DFT results

crystal & case & functional & remark & result \\
\hline
oxygen vacancy in amorphous mixed Ga–Zn oxide, metal ratio Ga:Zn = 5:1 & averaged over sites & HSE06 & a learned potential made the glass; probably too shallow; leaves out levels buried in the valence band, so may be too shallow & filled Kohn-Sham defect level relative to the conduction band minimum (charge 0) -2.42 eV \\
cyclo-CH2CH2CH2CH2CH2CH2 adsorbed on Ru(10-11) & - & rev-vdW-DF2 & this method missed its lab check & adsorption energy (negative if bound) -0.73 eV; formation energy (against CH4(g) and H2(g)) 3.08 eV \\
gaseous RhF & name: rhodium monofluoride & ωB97X-D3(BJ) & - & Rh-F distance 1.925 Å \\
AbA CaC AbA-stacked WSe2/MoSe2/WSe2 heterotrilayer & stacking written from the bottom layer up, anion sites capitalized, lattice mismatch fully accommodated by strain & LDA & not checked against measurements & valence band maximum relative to the vacuum above -5.198 eV; conduction band minimum relative to the vacuum above -4.186 eV \\